Calculated properties

layered hexagonal (held flat) ZnO with Na on 8.33% of the cation sites and Y on 8.33% of the cation sites, stress-free, one quasi-random Zn40Na4Y4O48 cell
functional: r²SCAN+rVV10
average effective coordination number of Zn: 4.2
mean bond length at Zn sites: 2.023 Å
average effective coordination number of Na: 4.8
mean bond length at Na sites: 2.235 Å
average effective coordination number of Y: 4.8
mean bond length at Y sites: 2.173 Å

P21/c monoclinic phase of Hf0.5Zr0.5O2 with Zn dopants on 3.12% of cation sites and W co-dopants on 3.12%, stress-free, one quasi-random Hf15Zr15ZnWO64 cell
functional: r²SCAN+rVV10
average effective coordination number of Zn: 5.6
mean bond length at Zn sites: 2.131 Å
average effective coordination number of Hf: 6.7
mean bond length at Hf sites: 2.126 Å
average effective coordination number of Zr: 6.7
mean bond length at Zr sites: 2.136 Å

wz-ZnS with a cation-site Cd concentration of 41.7%, stress-free, one quasi-random Zn28Cd20S48 cell
functional: r²SCAN+rVV10
average effective coordination number of Zn: 4.0
mean bond length at Zn sites: 2.343 Å
average effective coordination number of Cd: 4.0
mean bond length at Cd sites: 2.514 Å
average effective coordination number of S: 3.9
mean bond length at S sites: 2.399 Å

w-Zn0.67Mg0.33O with 2.08% Si and 2.08% compensating vacancies on the cation sublattice, stress-free, one quasi-random Zn30Mg16SiO48 cell
functional: r²SCAN+rVV10
average effective coordination number of Zn: 3.9
mean bond length at Zn sites: 1.966 Å
average effective coordination number of Mg: 4.0
mean bond length at Mg sites: 1.961 Å
average effective coordination number of Si: 4.0
mean bond length at Si sites: 1.654 Å

cubic zinc-blende ZnO with 25% of the cations substituted by Na and 25% by In, stress-free, one quasi-random Zn24Na12In12O48 cell
functional: r²SCAN+rVV10
average effective coordination number of Zn: 3.8
mean bond length at Zn sites: 1.967 Å
average effective coordination number of In: 3.9
mean bond length at In sites: 2.065 Å
average effective coordination number of Na: 3.9
mean bond length at Na sites: 2.219 Å

zincblende ZnO with 2.08% of the anion sites occupied by Se, stress-free, Zn48O47Se cell
functional: r²SCAN+rVV10
average effective coordination number of Zn: 3.9
mean bond length at Zn sites: 1.970 Å
average effective coordination number of O: 4.0
mean bond length at O sites: 1.969 Å
average effective coordination number of Se: 4.0
mean bond length at Se sites: 2.335 Å